Calculated properties

*CH3C(CH)O → *CH3C(C)O + *H over Co(0001); harmonic transition-state theory on r²SCAN+rVV10//rev-vdW-DF2 (remark: the same calculation in rev-vdW-DF2 missed its lab check on barriers); log10(k1/s⁻¹), forward step, T = 200 °C 2.3; log10(k1/s⁻¹), forward step, T = 300 °C 4.3; log10(k1/s⁻¹), forward step, T = 400 °C 5.8; log10(k_rev/s⁻¹) at 300 °C, per site at unit coverages 8.8
reaction Rh(cod)(Cp)* + O* → Rh(cyclo[CCH2CH2CHCHCH2CH2CH])(Cp)* + OH* on Rh(211), cod: 1,5-cyclooctadiene; harmonic transition-state theory on RPBE//rev-vdW-DF2; log10 of the forward rate constant in s⁻¹ at 200 °C, per site at unit coverages 4.6; log10 of the forward rate constant in s⁻¹ at 300 °C, per site at unit coverages 6.0; log10 of the forward rate constant in s⁻¹ at 400 °C, per site at unit coverages 6.9; log10(k_rev/s⁻¹) at 300 °C, per site at unit coverages -11.5
reaction Ru(cymene)(chd)* → Ru(cyclo[C(C(CH3)2)CHCHC(CH3)CHCH])(chd)* + H* on Ru(0001) precovered with 5.0 H per nm², 1.59 nm² cell, chd: 1,3-cyclohexadiene, cymene: p-cymene; harmonic transition-state theory on optB88-vdW//rev-vdW-DF2 (remark: the same calculation in rev-vdW-DF2 missed its lab check on clean surfaces' barriers; the search may have missed a lower arrangement of the layer; may be too fast, as any rise to the separated fragments isn't counted); log10(k1/s⁻¹), forward step, T = 200 °C 9.9; log10(k1/s⁻¹), forward step, T = 300 °C 10.5; log10(k1/s⁻¹), forward step, T = 400 °C 10.9
reaction C2H2* + O* → CHC* + OH* on the Ni(111) surface; harmonic transition-state theory on rev-vdW-DF2 (remark: this method missed its lab check on barriers); log10 of the forward rate constant in s⁻¹ at 200 °C, per site at unit coverages -2.0; log10 of the forward rate constant in s⁻¹ at 300 °C, per site at unit coverages 0.7; log10 of the forward rate constant in s⁻¹ at 400 °C, per site at unit coverages 2.7; log10(k_rev/s⁻¹) at 300 °C, per site at unit coverages 4.9
decomposition of adsorbed Al(C2H5)3Cl to adsorbed Al(C2H5)2Cl and adsorbed C2H5 on Al/Co-terminated CoAl(110); harmonic transition-state theory on optB88-vdW//rev-vdW-DF2 (remark: the same calculation in rev-vdW-DF2 missed its lab check on barriers; close to its periodic image, so may depend on the cell's size; the barrier may be too low, as DFT didn't follow the whole path); log10(k1/s⁻¹), forward step, T = 200 °C 12.3; log10(k1/s⁻¹), forward step, T = 300 °C 12.5; log10(k1/s⁻¹), forward step, T = 400 °C 12.6; log10(k_rev/s⁻¹) at 300 °C, per site at unit coverages 3.7
the reaction AlI* → Al* + I* on Cu(111); harmonic transition-state theory on r²SCAN+rVV10//rev-vdW-DF2 (remark: the same calculation in rev-vdW-DF2 missed its lab check on barriers; an earlier saddle may be higher); log10(k1/s⁻¹), forward step, T = 200 °C 10.0; log10(k1/s⁻¹), forward step, T = 300 °C 10.5; log10(k1/s⁻¹), forward step, T = 400 °C 10.8; log10(k_rev/s⁻¹) at 300 °C, per site at unit coverages 11.6; common logarithm of the reaction probability per molecule striking the surface from the gas at 300 °C 0.0
the reaction CCHCHC* → CHCHC* + C* on Mo(321); harmonic transition-state theory on RPBE//rev-vdW-DF2; log10(k1/s⁻¹), forward step, T = 200 °C 4.9; log10(k1/s⁻¹), forward step, T = 300 °C 6.3; log10(k1/s⁻¹), forward step, T = 400 °C 7.3; log10(k_rev/s⁻¹) at 300 °C, per site at unit coverages 4.6
the reaction Al(CH3)3* → Al(CH3)2* + CH3* on Al/Ni-terminated NiAl(110) precovered with 1.8 (Cp) per nm², 1.64 nm² cell; harmonic transition-state theory on optB88-vdW//rev-vdW-DF2 (remark: the same calculation in rev-vdW-DF2 missed its lab check on clean surfaces' barriers; may be too fast, as any rise to the separated fragments isn't counted); log10(k1/s⁻¹), forward step, T = 200 °C 7.5; log10(k1/s⁻¹), forward step, T = 300 °C 8.4; log10(k1/s⁻¹), forward step, T = 400 °C 9.0; common logarithm of the reaction probability per surface collision from the gas phase at 300 °C, layer blocking not included -0.1
the reaction CHOH* → HCO* + H* on Ir(111); harmonic transition-state theory on RPBE//rev-vdW-DF2; log10(k1/s⁻¹), forward step, T = 200 °C 9.6; log10(k1/s⁻¹), forward step, T = 300 °C 10.1; log10(k1/s⁻¹), forward step, T = 400 °C 10.5; log10(k_rev/s⁻¹) at 300 °C, per site at unit coverages 8.4
loss of one Cl atom from adsorbed AlClF2 to the surface, forming AlF2* and Cl*, on Al-terminated Al3Ti(110); harmonic transition-state theory on r²SCAN+rVV10//rev-vdW-DF2 (remark: the same calculation in rev-vdW-DF2 missed its lab check on barriers); log10(k1/s⁻¹), forward step, T = 200 °C 7.4; log10(k1/s⁻¹), forward step, T = 300 °C 8.4; log10(k1/s⁻¹), forward step, T = 400 °C 9.1; log10(k_rev/s⁻¹) at 300 °C, per site at unit coverages 12.1; common logarithm of the reaction probability per molecule striking the surface from the gas at 300 °C 0.0
SiBrCH3* dissociation into SiCH3* and Br* on the Si-terminated C49-TiSi2(021) surface (a < c < b); harmonic transition-state theory on RPBE//rev-vdW-DF2 (remark: the saddle is mainly another motion than the bond's breaking); log10(k1/s⁻¹), forward step, T = 200 °C 7.5; log10(k1/s⁻¹), forward step, T = 300 °C 8.4; log10(k1/s⁻¹), forward step, T = 400 °C 9.0; log10(k_rev/s⁻¹) at 300 °C, per site at unit coverages 3.4
the reaction MoO2I2* → MoOI2* + O* on Si-terminated tetragonal MoSi2(112); harmonic transition-state theory on r²SCAN+rVV10//rev-vdW-DF2 (remark: the same calculation in rev-vdW-DF2 missed its lab check on barriers; the surface itself rearranges); log10(k1/s⁻¹), forward step, T = 200 °C 8.9; log10(k1/s⁻¹), forward step, T = 300 °C 9.5; log10(k1/s⁻¹), forward step, T = 400 °C 10.0; log10(k_rev/s⁻¹) at 300 °C, per site at unit coverages 3.2; common logarithm of the reaction probability per molecule striking the surface from the gas at 300 °C 0.0
Mo(NH3)Br2* → Mo(NH3)Br* + Br* on the Mo/N-terminated β-Mo2N(001) surface; harmonic transition-state theory on r²SCAN+rVV10//rev-vdW-DF2 (remark: the same calculation in rev-vdW-DF2 missed its lab check on barriers); log10(k1/s⁻¹), forward step, T = 200 °C 7.0; log10(k1/s⁻¹), forward step, T = 300 °C 8.0; log10(k1/s⁻¹), forward step, T = 400 °C 8.7; log10(k_rev/s⁻¹) at 300 °C, per site at unit coverages 8.2
reaction W((CH3)3CN)* + O* → W(CH3C(CH2)(CH3)N)* + OH* on W(110); harmonic transition-state theory on optB88-vdW//rev-vdW-DF2 (remark: the same calculation in rev-vdW-DF2 missed its lab check on barriers; a bond is so stretched that an adsorbate may be little more than its pieces; a ligand is bound by another atom than usual; the barrier may be far too high, as the path may not begin at the reactant's lowest pose); log10 of the forward rate constant in s⁻¹ at 200 °C, per site at unit coverages -9.2; log10 of the forward rate constant in s⁻¹ at 300 °C, per site at unit coverages -5.4; log10 of the forward rate constant in s⁻¹ at 400 °C, per site at unit coverages -2.7
dissociation of Ru(CH3C(CH2)C(CH2)CH2)* into Ru* and CH3C(CH2)C(CH2)CH2* on Al-terminated RuAl(100); harmonic transition-state theory on rev-vdW-DF2 (remark: this method missed its lab check on barriers; DFT didn't follow the whole path); log10(k1/s⁻¹), forward step, T = 200 °C -1.9; log10(k1/s⁻¹), forward step, T = 300 °C 0.9; log10(k1/s⁻¹), forward step, T = 400 °C 2.8; log10(k_rev/s⁻¹) at 300 °C, per site at unit coverages 6.3
dissociation of adsorbed Ni(PF3) into adsorbed Ni and adsorbed PF3 on the Si-terminated NiSi2(111) surface; harmonic transition-state theory on r²SCAN+rVV10//rev-vdW-DF2 (remark: the same calculation in rev-vdW-DF2 missed its lab check on barriers); log10(k1/s⁻¹), forward step, T = 200 °C -1.2; log10(k1/s⁻¹), forward step, T = 300 °C 1.4; log10(k1/s⁻¹), forward step, T = 400 °C 3.3; log10(k_rev/s⁻¹) at 300 °C, per site at unit coverages 11.7
reaction Cu(acac)2* → Cu(acac)* + acac* on Al-terminated θ-CuAl2(001) precovered with 3.8 CH3 per nm², 1.83 nm² cell, acac: acetylacetonate; harmonic transition-state theory on RPBE//rev-vdW-DF2 (remark: the surface itself rearranges; it may split as it lands; the barrier may be far too high, as the path may not begin at the reactant's lowest pose; the layer rearranges into a higher form than its reference, and a lower one may exist; the search may have missed a lower arrangement of the layer; an earlier saddle may be higher; may be too fast, as any rise to the separated fragments isn't counted); log10(k1/s⁻¹), forward step, T = 200 °C 8.1; log10(k1/s⁻¹), forward step, T = 300 °C 9.0; log10(k1/s⁻¹), forward step, T = 400 °C 9.6
NiSi(111), Ni/Si-terminated: cyclo[CH(SiCl3)CHCHCHCH]* → cyclo[CH(SiCl2)CHCHCHCH]* + Cl*; harmonic transition-state theory on RPBE//rev-vdW-DF2; log10(k1/s⁻¹), forward step, T = 200 °C -0.5; log10(k1/s⁻¹), forward step, T = 300 °C 1.9; log10(k1/s⁻¹), forward step, T = 400 °C 3.5; log10(k_rev/s⁻¹) at 300 °C, per site at unit coverages -4.0; common logarithm of the reaction probability per molecule striking the surface from the gas at 300 °C -13.3
the reaction CH3C(CH2)NC(CH3)NC(CH2)CH2* → CH2C(CH2)NC(CH3)NC(CH2)CH2* + H* on Ni-terminated δ-Ni2Si(100) (axes b < a < c); harmonic transition-state theory on rev-vdW-DF2 (remark: this method missed its lab check on barriers); log10(k1/s⁻¹), forward step, T = 200 °C 6.2; log10(k1/s⁻¹), forward step, T = 300 °C 7.3; log10(k1/s⁻¹), forward step, T = 400 °C 8.1; log10(k_rev/s⁻¹) at 300 °C, per site at unit coverages 8.9
*SiBr2I2 → *SiBrI2 + *Br on t-WSi2(112) (tetragonal phase, Si-terminated); harmonic transition-state theory on optB88-vdW//rev-vdW-DF2 (remark: the same calculation in rev-vdW-DF2 missed its lab check on barriers; an adsorbate has partly split; a pose with a barely broken bond is lower); log10(k1/s⁻¹), forward step, T = 200 °C 10.7; log10(k1/s⁻¹), forward step, T = 300 °C 11.0; log10(k1/s⁻¹), forward step, T = 400 °C 11.2
adsorbed MoCl5 + adsorbed Si → adsorbed MoCl4 + adsorbed SiCl on Si-terminated Mo5Si3(110); harmonic transition-state theory on r²SCAN+rVV10//rev-vdW-DF2 (remark: the same calculation in rev-vdW-DF2 missed its lab check on barriers; further bonds break past the saddle); log10 of the forward rate constant in s⁻¹ at 200 °C, per site at unit coverages 0.7; log10 of the forward rate constant in s⁻¹ at 300 °C, per site at unit coverages 2.9; log10 of the forward rate constant in s⁻¹ at 400 °C, per site at unit coverages 4.4
reaction SiHI(a) → SiI(a) + H(a) on IrSi(011), Si termination, b < a < c axis convention; harmonic transition-state theory on RPBE//rev-vdW-DF2 (remark: the saddle has no imaginary mode on a rigid slab); log10(k1/s⁻¹), forward step, T = 200 °C 8.9; log10(k1/s⁻¹), forward step, T = 300 °C 9.6; log10(k1/s⁻¹), forward step, T = 400 °C 10.1
the reaction CH3NCH2* → CH2NCH2* + H* on Hf/N-terminated HfN(100); harmonic transition-state theory on r²SCAN+rVV10//rev-vdW-DF2 (remark: the same calculation in rev-vdW-DF2 missed its lab check on barriers; the program warned about an electronic state); log10(k1/s⁻¹), forward step, T = 200 °C 7.3; log10(k1/s⁻¹), forward step, T = 300 °C 8.2; log10(k1/s⁻¹), forward step, T = 400 °C 8.8; log10(k_rev/s⁻¹) at 300 °C, per site at unit coverages 10.1; common logarithm of the reaction probability per molecule striking the surface from the gas at 300 °C 0.0
loss of one Br atom from adsorbed SiBrN(CH3)2 to the surface, forming SiN(CH3)2* and Br*, on Si-terminated TaSi2(10-12); harmonic transition-state theory on r²SCAN+rVV10//rev-vdW-DF2 (remark: the same calculation in rev-vdW-DF2 missed its lab check on barriers); log10(k1/s⁻¹), forward step, T = 200 °C 5.7; log10(k1/s⁻¹), forward step, T = 300 °C 7.1; log10(k1/s⁻¹), forward step, T = 400 °C 8.0; log10(k_rev/s⁻¹) at 300 °C, per site at unit coverages 3.4
AlH3F(ads) → AlH2F(ads) + H(ads) on IrAl(110) with mixed Al/Ir termination; harmonic transition-state theory on rev-vdW-DF2 (remark: this method missed its lab check on barriers; the barrier may be too low, as DFT didn't follow the whole path); log10(k1/s⁻¹), forward step, T = 200 °C 11.7; log10(k1/s⁻¹), forward step, T = 300 °C 12.0; log10(k1/s⁻¹), forward step, T = 400 °C 12.2
surface step Ta(CH3)3Cl* + AlH3Cl* → TaH(CH3)3Cl* + AlH2Cl* on the aluminum-terminated (110) face of Al3Ta; harmonic transition-state theory on r²SCAN+rVV10//rev-vdW-DF2 (remark: the same calculation in rev-vdW-DF2 missed its lab check on barriers); log10 of the forward rate constant in s⁻¹ at 200 °C, per site at unit coverages 6.7; log10 of the forward rate constant in s⁻¹ at 300 °C, per site at unit coverages 7.9; log10 of the forward rate constant in s⁻¹ at 400 °C, per site at unit coverages 8.8; log10(k_rev/s⁻¹) at 300 °C, per site at unit coverages 7.1
the reaction CH2NH* → CHNH* + H* on Al-terminated γ-TiAl(110); harmonic transition-state theory on rev-vdW-DF2 (remark: this method missed its lab check on barriers); log10(k1/s⁻¹), forward step, T = 200 °C 10.8; log10(k1/s⁻¹), forward step, T = 300 °C 11.3; log10(k1/s⁻¹), forward step, T = 400 °C 11.6; log10(k_rev/s⁻¹) at 300 °C, per site at unit coverages 6.5; common logarithm of the reaction probability per molecule striking the surface from the gas at 300 °C 0.0
reaction Co(tmeda)Cl2* + SiH3* → Co(tmeda)Cl* + SiH3Cl* on Co/Si-terminated CoSi(100), tmeda: tetramethylethylenediamine; harmonic transition-state theory on optB88-vdW//rev-vdW-DF2 (remark: the same calculation in rev-vdW-DF2 missed its lab check on barriers; the barrier may be far too high, as the path may not begin at the reactant's lowest pose); log10 of the forward rate constant in s⁻¹ at 200 °C, per site at unit coverages 7.7; log10 of the forward rate constant in s⁻¹ at 300 °C, per site at unit coverages 8.7; log10 of the forward rate constant in s⁻¹ at 400 °C, per site at unit coverages 9.4; log10(k_rev/s⁻¹) at 300 °C, per site at unit coverages 10.4